First-principles data

With TM, we obtain for BaCaGe₄Se₁₀ (P1) a m_h* (harmonic average over directions) of 0.650 mₑ.
Calculations on InAlSe3 (R3c) with DFT-r2SCAN yield a m_h* (harmonic average over directions) of 0.541 mₑ, a Hill-averaged shear modulus G_H of 30.37 GPa, a modulus of elasticity (Hill average) of 79.94 GPa, an elastic stiffness coefficient c11 of 124.8 GPa and an elastic stiffness coefficient c12 of 60.70 GPa.
Calculations on HgMg₂Se₃TeZn (Pmm2) with r2SCAN+D3(BJ) (remark: doubtful) yield a m_h* (harmonic average over directions) of 0.327 mₑ.
With rev-vdW-DF2, we obtain for Cs₂I₅In₂K (C2/m) a m_h* (harmonic average over directions) of 1.902 mₑ.
Calculations on Al₃As₂InSb₂ (R3m) with r2SCAN+D3(BJ) yield a m_h* (harmonic average over directions) of 0.185 mₑ.
With DFT-PBEsol, we obtain for ordered Ga₀.₂Sc₀.₈N (I-4) a m_h* (harmonic average over directions) of 2.557 mₑ, a Hill-averaged shear modulus G_H of 45.37 GPa, a modulus of elasticity (Hill average) of 123.9 GPa, an elastic stiffness coefficient c11 of 203.0 GPa, an elastic stiffness coefficient c12 of 119.4 GPa and an elastic stiffness coefficient c13 of 138.4 GPa.
Calculations on Al2CS (I-42d) with DFT-HSE06 (remark: doubtful) yield a m_h* (harmonic average over directions) of 0.492 mₑ.
With DFT-r2SCAN, we obtain for ZnBiS2Cl (C2/m) (remark: doubtful) a m_h* (harmonic average over directions) of 0.661 mₑ.
With vdW-DF-cx, we obtain for BrLaO₄Sb₂ (P4/mmm) a m_h* (harmonic average over directions) of 0.700 mₑ, a Hill-averaged shear modulus G_H of 42.42 GPa, a modulus of elasticity (Hill average) of 107.6 GPa, an elastic stiffness coefficient c11 of 168.0 GPa and an elastic stiffness coefficient c12 of 81.46 GPa.
With DFT-PBEsol, we obtain for Cd₂Pb₄S₃Se₃ (C2) (remark: doubtful: it relaxed to a cell whose proportions differ from the given one's by over 8%) a m_h* (harmonic average over directions) of 0.222 mₑ, a largest normal-mode wavenumber at the simulation cell's Brillouin-zone center of 212.4 1/cm and a mixing enthalpy with respect to Immm Pb₂CdS₃ and Immm Pb₂CdSe₃ of 6.274 meV/atom.
With DFT-r2SCAN, we obtain for Al₃CdGaO₈Zn (P-1) (remark: doubtful) a m_h* (harmonic average over directions) of 1.347 mₑ.
Calculations on Rb2AgSb (Cmcm) with rev-vdW-DF2 (remark: doubtful) yield a m_h* (harmonic average over directions) of 2.509 mₑ.
Calculations on Cd2Zn3S4Se (I-4m2) with DFT-r2SCAN yield a m_h* (harmonic average over directions) of 0.402 mₑ.
With DFT (LDA), we obtain for CdKLiS₂ (P2/c) a m_h* (harmonic average over directions) of 0.695 mₑ.
Calculations on Cd₂MgSTe₃Zn (Pm) with DFT-r2SCAN yield a m_h* (harmonic average over directions) of 0.296 mₑ, a largest normal-mode wavenumber at the simulation cell's Brillouin-zone center of 314.2 1/cm and a mixing enthalpy with respect to Pm MgZn₃STe₃ and Pm MgCd₃STe₃ of 4.561 meV/atom.
With DFT-r2SCAN, we obtain for As₃Ga₂In₄P₃ (P3m1) a m_h* (harmonic average over directions) of 0.110 mₑ.
With TPSS, we obtain for Mg6GeO8 (Fm-3m) a m_h* (harmonic average over directions) of 1.098 mₑ.
With DFT-r2SCAN, we obtain for I₆Na₂PbSr (R3) a m_h* (harmonic average over directions) of 1.804 mₑ.
Calculations on In₂SSeTe (Cm) with mTASK yield a m_h* (harmonic average over directions) of 0.801 mₑ.
Calculations on BaS₃Sn (C2/m) with DFT-PBEsol (remark: doubtful) yield a m_h* (harmonic average over directions) of 0.584 mₑ.
Calculations on Fr2NbSeI3Cl2 (Cm) with r2SCAN+D3(BJ)-ATM yield a m_h* (harmonic average over directions) of 0.777 mₑ.
With mTASK, we obtain for Al3PAsSb (P3m1) a m_h* (harmonic average over directions) of 0.284 mₑ.
Calculations on Cl₆SnZr (R-3) with DFT-PBEsol (remark: doubtful) yield a m_h* (harmonic average over directions) of 1.529 mₑ.
With DFT-r2SCAN, we obtain for AsCa₄NTe (Cmcm) a m_h* (harmonic average over directions) of 0.337 mₑ.